DFT results

loss of one H atom from adsorbed CH<sub>3</sub>CC to the Ru(10-15) surface, leaving CH<sub>2</sub>CC* and H* by rev-vdW-DF2 (remark: not checked against measurements) → surface reaction energy ΔE, each adsorbate in its own cell -0.23 eV
bare Cu(111) surface, reaction [C5H9O2]* + Ru(tmm)(CO)3 → [C5H9O2]Ru(tmm)(CO)2* + CO (Ru(tmm)(CO)3 = tricarbonyl(trimethylenemethane)ruthenium) at a full inhibitor layer of pivalic acid (bound by tBuCOOH → C5H9O2* + ½ H2; 3.4 per nm²), surface cell area 1.48 nm² by r2SCAN+rVV10 (remark: not checked against measurements) → reaction energy to the adsorbed products, relative to the separated reactants 0.95 eV, energy of the separated products relative to the separated reactants 2.04 eV
the reaction Ir(CH2CHCH2)2* + O* → Ir(CH2CHCH2)(CH2CCH2)* + OH* on Ir(211) by optB88-vdW//rev-vdW-DF2 (remark: this method puts whole depositions too far uphill) → surface reaction energy ΔE, each adsorbate in its own cell -0.01 eV
H-terminated GaN(0001) apart from the reaction site, reaction CH3* + H* → CH4(g) (recombinative desorption) at two neighbouring top atoms (Al-CH3 and Ga-H), three-quarters of the surface atoms H-terminated, A = 1.05 nm² per cell by RPBE//r2SCAN+rVV10 (remark: not checked against measurements) → ΔE<sub>rxn</sub> (separated products) 1.35 eV
reaction TiCp(NH)Cl* → Ti(HCl)CpN* on N/Ti-terminated TiN(100) by r2SCAN+rVV10//rev-vdW-DF2 (remark: this method puts whole depositions too far uphill) → surface reaction energy ΔE, each adsorbate in its own cell 6.94 eV
amorphous SiO<sub>2</sub> with 4.1 OH per 100 Å² of surface, reaction O-H* + Mo(C6H6)2 → O-Mo(C6H6)(C6H6·H)*, surface cell area 1.45 nm² by optB88-vdW//r2SCAN+rVV10 (remark: not checked against measurements; a structure isn't fully relaxed; one patch of a glass that a learned potential made; the slab has a lower form) → ΔE<sub>r</sub> for forming the adsorbed products from the non-interacting reactants, with the surface annealed -1.34 eV
elementary step C<sub>2</sub>H<sub>4</sub>* → CH<sub>2</sub>CH* + H* on Si-terminated MoSi<sub>2</sub>(10-11) (hexagonal phase) by rev-vdW-DF2 (remark: not checked against measurements) → surface reaction energy ΔE, each adsorbate in its own cell 0.12 eV
reaction Ti(CH3)(Cp)* → Ti(CH3)* + (Cp)* on Si-terminated TiSi(210) (axes b < c < a) by r2SCAN+rVV10//rev-vdW-DF2 (remark: this method puts whole depositions too far uphill) → surface reaction energy ΔE, each adsorbate in its own cell 1.58 eV
a-MgAl<sub>2</sub>O<sub>4</sub>, reaction Al-O + H2O → Al-OH + H-O of one molecule with one Al-O bond, lowest among the bonds of this kind examined by PBE0-D3(BJ) on r2SCAN+rVV10 geometries (remark: the same calculation in r2SCAN+rVV10 missed its lab check on reaction energies; a learned potential made the glass; the search is unsure in glasses with a metal; the attacked bond doesn't fully break; includes a lasting rearrangement of the glass) → product-state energy with the free molecule plus empty glass as the zero of energy (negative = more stable) -1.25 eV
the reaction PtI2* → PtI* + I* on Si-terminated PtSi(011) (axes b < a < c) by RPBE//rev-vdW-DF2 (remark: this method puts whole depositions too far uphill) → surface reaction energy ΔE, each adsorbate in its own cell -0.48 eV
elementary step CH<sub>2</sub>CHCH* + * → CHCHCH* + H* on tetragonal WSi<sub>2</sub>(112) with Si termination by r2SCAN+rVV10//rev-vdW-DF2 (remark: not checked against measurements) → surface reaction energy ΔE, each adsorbate in its own cell 0.18 eV
bare W(110) surface, reaction [C5H14NSi]* + Hf(MeCp)2Me(OMe) → Me* + [C5H14NSi]Hf(MeCp)2(OMe)* (Hf(MeCp)2Me(OMe) = methoxo(methyl)bis(methylcyclopentadienyl)hafnium) at a full inhibitor layer of (dimethylamino)trimethylsilane (bound by SiMe3(NMe2) → SiC5H14N* + ½ H2; 2.0 per nm²), surface cell area 1.48 nm² by rev-vdW-DF2//r2SCAN+rVV10 (remark: not checked against measurements; other bonds change too) → reaction energy to the adsorbed products, relative to the separated reactants 0.11 eV
loss of one F atom from adsorbed AlHF<sub>2</sub> to the Mo(110) surface, leaving AlHF* and F* by RPBE//rev-vdW-DF2 (remark: this method puts whole depositions too far uphill; a bond is so stretched that an adsorbate may be little more than its pieces) → surface reaction energy ΔE, each adsorbate in its own cell 0.53 eV
reaction Ru(CH3C(O)CC(CH3)O)(acac)* → Ru(acac)* + CH3C(O)CC(CH3)O* on Ru/Si-terminated CsCl-type RuSi(110), acac: acetylacetonate by RPBE//rev-vdW-DF2 (remark: this method puts whole depositions too far uphill) → surface reaction energy ΔE, each adsorbate in its own cell -1.29 eV
dissociation of Al(acac)Cl* into Al(acac)* and Cl* on Al/Ir-terminated IrAl(110), acac: acetylacetonate by rev-vdW-DF2 (remark: this method puts whole depositions too far uphill) → surface reaction energy ΔE, each adsorbate in its own cell 0.53 eV
reaction Al(CH3CH(CH2)CH3)I* → Al(CH3CH(CH2)CH3)* + I* on Al-terminated θ-CuAl2(001) by optB88-vdW//rev-vdW-DF2 (remark: this method puts whole depositions too far uphill) → surface reaction energy ΔE, each adsorbate in its own cell 0.33 eV
conversion of (acac)Al(CH<sub>3</sub>CH(CH<sub>2</sub>)CH<sub>3</sub>)2* to (acac)Al(CH<sub>3</sub>CH(CH<sub>2</sub>)CH<sub>3</sub>)* plus CH<sub>3</sub>CH(CH<sub>2</sub>)CH<sub>3</sub>* on CoAl(110) terminated by both Al and Co atoms, acac: acetylacetonate by rev-vdW-DF2 (remark: this method puts whole depositions too far uphill; the program warned about an electronic state) → surface reaction energy ΔE, each adsorbate in its own cell -0.72 eV
Si(100)-(2×1):H with one H per dimer atom, reaction Si-H* + SiHCl3 → Si-Cl* + SiH2Cl2, surface cell area 1.18 nm² by optB88-vdW//r2SCAN+rVV10 (remark: not checked against measurements) → reaction energy to the adsorbed products, relative to the separated reactants -0.38 eV, energy of the separated products relative to the separated reactants -0.06 eV, desorption energy of the gaseous by-product 0.32 eV
CHCCHCO(a) → CCCHCO(a) + H(a) on the Si-terminated (111) face of CoSi<sub>2</sub> by RPBE//rev-vdW-DF2 (remark: not checked against measurements) → surface reaction energy ΔE, each adsorbate in its own cell 0.71 eV
splitting of CHCHCHCCH* into CHCHCCH* and CH* on the (010) face of NiSi terminated by nickel and silicon (b the shortest axis, c the longest) by r2SCAN+rVV10//rev-vdW-DF2 (remark: not checked against measurements) → surface reaction energy ΔE, each adsorbate in its own cell -0.41 eV
loss of one H atom from adsorbed CH<sub>3</sub>CH(C)NCHCNC(CH<sub>2</sub>)CH<sub>2</sub> to the Ni(111) surface, leaving CH<sub>3</sub>CH(C)NCHCNC(CH)CH<sub>2</sub>* and H* by optB88-vdW//rev-vdW-DF2 (remark: not checked against measurements) → surface reaction energy ΔE, each adsorbate in its own cell 0.62 eV
unpassivated, adsorbate-free Ge(001) surface, 2×1, reaction BH3(g) → BH2* + H* (dissociative adsorption; BH2 goes to the Sn atom and H to the Ge atom) at the two atoms of one dimer (bare Ge and bare Sn), 2.56 nm² supercell by RPBE//r2SCAN+rVV10 (remark: not checked against measurements) → reaction energy relative to the separated reactants -0.58 eV
amorphous Si2N2O with 1.7 NH2, 3.4 OH and 3.4 NH per nm², reaction O-H* + HfCl4 → O-HfCl3* + HCl at a full inhibitor layer of (dimethylamino)trimethylsilane (bound by SiMe3(NMe2) + H* → SiC3H9* + C2H7N; 2.5 per nm²), less one molecule per cell,, 1.18 nm² cell by ωB97M-V//r2SCAN+rVV10 (remark: not checked against measurements; its edge-sharing tetrahedra may be unusually reactive; one patch of a glass that a learned potential made; the slab has a lower form) → reaction energy to the adsorbed products, relative to the separated reactants -0.54 eV, energy of the separated products relative to the separated reactants -0.61 eV
Ti(C<sub>2</sub>H<sub>5</sub>)F<sub>3</sub>(a) → Ti(C<sub>2</sub>H<sub>4</sub>)F<sub>3</sub>(a) + H(a) on the Al-terminated (110) face of Al<sub>3</sub>Ti by RPBE//rev-vdW-DF2 (remark: this method puts whole depositions too far uphill) → surface reaction energy ΔE, each adsorbate in its own cell 0.60 eV